HSE06 hybrid DFT predicts that gamma-Mg2GeO4 has a calculated E_g of 5.21 eV. In the lab, Mg2GeO4 (spinel, Fd-3m) shows an optical gap of 5.1 eV (film, spectroscopic ellipsometry).
PET-OMat-S (machine-learned potential) predicts that In2AlPSb2 (space group Cm) has a volume of 30.6 Å^3/atom.
rigid-ion Morse (force field) predicts that LiZn2ScO4 (space group I-42m) has an isotropic shear modulus μ (Hill approximation) of 25.70 GPa, an isotropic Young's modulus in the Voigt–Reuss–Hill (VRH) scheme of 71.95 GPa, a C11 of 122.9 GPa, a C12 of 114.3 GPa, a C13 of 113.1 GPa and a C33 of 165.4 GPa.
DFT (PBEsol) gives Al (space group R-3m) a near-Fermi-level density of states (DOS, window half-width ≈ 0.4 eV) of 0.250 states/eV per atom.